Calculated properties

crystal & space group & case & method & remark & result \\
\hline
isolated system of one neutral nitrogen atom and one neutral iodine atom & - & energy: CM frame, scattering: classical, potential: repulsive part, state: lowest found & scalar-relativistic LDA & not checked against measurements & momentum-transport cross section for collisions at 100 eV 3.11 Å²; momentum-transport cross section for collisions at 300 eV 1.80 Å²; momentum-transport cross section for collisions at 1000 eV 0.861 Å²; momentum-transport cross section for collisions at 3000 eV 0.383 Å² \\
single-silanol-terminated (101) surface of α-cristobalite SiO$_{2}$ with a hydroxyl density of 4.9 nm⁻² & - & etch step (*O)3Si(SH) + H2O(g) → (*O)3Si(OH) + H2S(g) (H2O replacing SH), periodic slab with a lateral area of 1.63 nm² & r2SCAN+rVV10 & - & vacuum-aligned HOMO level of the starting slab -7.30 eV; vacuum-referenced lowest unoccupied eigenvalue of the slab prior to the step -1.63 eV; change in the slab's outward dipole per simulation cell on going from the unreacted surface to the saddle point 0.11 e Å \\
otherwise H-terminated Si(001)-2×1 & - & band of the antisymmetric deformation of SiH3 bonded to Si (mixed with the antisymmetric deformation of SiH3 bonded to Ge; 2 modes per cell) at the reacting site after the step Si2H6(g) → SiH3* + SiH3* (at the two atoms of one dimer (bare Si and bare Ge)), lateral cell size 2.4 nm² & r2SCAN+rVV10 & the product may have lower forms & intensity-weighted centroid of the harmonic frequencies 934 1/cm; ω$_{harm}$ (D in place of H) 669 1/cm \\
interstitial H in amorphous In-Ga-Zn-O with an In:Ga:Zn atomic ratio of 2:1:3 & - & 162-atom model no. 2 & HISS & a learned potential made the glass; not checked against measurements & (+1/-1) transition level below the conduction band minimum (most stable site for each charge state, hydride only for charge -1) -0.63 eV; depth of the thermodynamic transition level ε(+1/-1) below the CBM, using the most stable site for each charge -0.44 eV \\
amorphous WO$_{3}$ slab with a surface OH density of 4.1 per nm², modeling the native oxide on tungsten & - & reaction MoCl5 → MoCl4* + Cl* at a full inhibitor layer of (dimethylamino)trimethylsilane (bound by SiMe3(NMe2) + H* → SiC3H9* + C2H7N; 2.7 per nm²), less one molecule per cell,, 1.46 nm² supercell, gas pressure 10 Pa & transition-state theory on optB88-vdW//r2SCAN+rVV10 & not checked against measurements; from a constrained structure, not a true saddle; one patch of a glass that a learned potential made; the product can fall back, so it assumes a further step that takes 1 s; with estimated vibrations & log10(net TOF / s⁻¹) at 250 °C, without competing reactions -4.0; log10(net TOF / s⁻¹) at 400 °C, without competing reactions -6.1; log10(net TOF / s⁻¹) at 550 °C, without competing reactions -7.5 \\
cubic Rh & Fm$\bar{3}$m & migration of the Ar interstitial & RPBE + harmonic transition-state theory on rescaled r2SCAN geometries and vibrations & not checked against measurements; the small cell strains the interstitial, raising its energy; the small cell strains the saddle, raising its energy; most of the impurity would be trapped at vacancies, so a measured diffusivity would be lower & base-10 logarithm of the diffusivity D (m²/s) at 100 °C -13.3; base-10 logarithm of the diffusivity D (m²/s) at 400 °C -10.2; base-10 logarithm of the diffusivity D (m²/s) at 800 °C -8.8; diffusion E$_{a}$ (local Arrhenius slope, 400 °C) 0.51 eV; log₁₀[D₀/(m² s⁻¹)] at 400 °C -6.4 \\
HF$_{2}$⁻-mediated Ge–Si bond scission in the SiGe model cluster GeH(GeH$_{3}$)$_{2}$-SiH$_{3}$ in water & - & 3 more waters included explicitly, 1 mol dm⁻³ etchant, proceeds directly with no adduct & ωB97M-V/SMD//B3LYP-D4 & this method missed its lab check; no saddle was found, so a constrained structure stands in for it & free energy of TS1 (forming Ge-F, breaking Ge-Si) relative to isolated reactants at 25 °C 175.5 kJ mol⁻¹ \\
amorphous In-Ga-Zn oxide (In:Ga:Zn = 2:1:2) & - & O atom (bonded to 4 In; to 3 In without the defect; 2.79 Å from the defect) at an O vacancy (charge 0; the missing O was bonded to 3 In and 1 Ga; nearest metals Ga at 1.8 Å, In at 2.0 Å, In at 2.4 Å, In at 2.5 Å and Ga at 3.5 Å) & HSE06 on r2SCAN geometries & such values missed their lab check; a learned potential made the glass & ¹⁷O quadrupolar coupling constant C_Q -3.60 MHz \\
Lu2AlSi2 & Immm & r2SCAN structure, axes a < b < c & PBEsol + Boltzmann transport with a constant mean free path & the same calculation in r2SCAN missed its lab check; so anisotropic that a polycrystal's value can lie far from the mean & effective carrier density derived from the magnitude of the averaged Hall coefficient at 295 K 1.50 ×10²² cm⁻³; 295 K Hall mobility per nm of MFP 2.82 cm2/V·s \\
β-Si3N4 & P63/m & vacancy of N next to interstitial H, charge -3, Cs symmetry, local vibrational mode: the 2nd highest of 2, a bend or wag of H across its bond to Si, in a phonon gap & DFT (r2SCAN) & - & fractional contribution of the defect's hydrogen atom to the kinetic energy of the mode 0.47; fraction of the mode's kinetic energy on a nearby N atom 0.12; polar angle θ of the displacement relative to c (defect H) 3 degrees \\
4H-SiC & P6$_{3}$mc & In-for-Si substitution (InSi), 4H polytype, charge 0, spin 1/2, on the hexagonal site of Si, about C1 symmetry, nucleus: C with 3 Si at 1.84 to 1.86 Å and 1 In at 2.13 Å, 3.47 Å from the atom with the most spin & r2SCAN on HSE06 geometries & - & spin-up minus spin-down electron count in the atom's Voronoi cell 0.153 electrons \\
O vacancy with added F near the Al$_{2}$O$_{3}$/Si(001) interface & - & 0.2 Å into the amorphous Al2O3 from interface 1, the upper (001) face of Si against Al2O3 & DFT (r2SCAN) & one site in one model; the same calculation in HSE06 missed its lab check & +1/-1 trap level above the silicon valence band edge 0.52 eV \\
H$_{2}$O adsorbate on a hydroxylated Y$_{2}$O$_{3}$(111) surface (bixbyite structure) with a bridging OH coverage of 3.1 per nm² & - & not dissociated, surface concentration 0.52E14 cm-2 & RPA+rSE@PBEsol//r2SCAN+rVV10 & not checked against measurements; at best metastable, as a reacted form is lower in r2SCAN+rVV10; a bond of the surface opens & ΔE$_{ads}$ (negative means binding) -0.99 eV \\
the gas-phase dissociative ionization e⁻ + MoCl4(OMe) → MoCl3(OMe)⁺ + Cl + 2 e⁻ & - & - & B2GP-PLYP-D3(BJ)//ωB97X-D3(BJ) & not checked against measurements & E$_{th}$ (thermochemical, 0 K) 10.37 eV \\
bare C54-phase TiSi$_{2}$(001) & - & F atom (in F4Mo; bonded to Mo, and to Ti of the surface; one of 2 alike) of reacted MoF6 (split into F4Mo (on Si and Ti) and 2 × F (on Ti)), adsorbed at an areal density of 0.64/nm² & PBEsol ΔSCF on r2SCAN+rVV10 geometries & its lab check passed, but had no case like this; the thin slab distorts; the surface is metastable, as it has a lower form; other products may be lower & binding energy E$_{b}$ of the fluorine 1s level with respect to the Fermi energy after calibration to one experimental line 684.93 eV \\
perovskite SrTiO3 with 1 Sc for Ti and 1 F for O in 8 formula units & - & lowest arrangement found, stress-free, space group Cm, pseudocubic axes a ≤ b ≤ c, single domain at 0 K and fixed strain & DFT (PBEsol) & the same calculation in r2SCAN+rVV10 missed its lab check; a very soft mode makes the permittivity uncertain along one axis; the cell is polar, so this may be a frozen ferroelectric's response; omits the quantum motion that keeps real SrTiO3 non-polar & isotropic average of the static dielectric tensor 263; zero-frequency relative permittivity along a 358; zero-frequency dielectric constant for E ∥ b 358; static permittivity parallel to the c axis 73.4 \\